First-principles data

Calculations on Y<sub>2</sub>Pd<sub>5</sub>Au (Pbam) with r²SCAN yield a nearest-neighbour bond length d(Y–Pd) of 2.87 angstrom and a nearest-neighbour bond length d(Pd–Au) of 2.88 angstrom.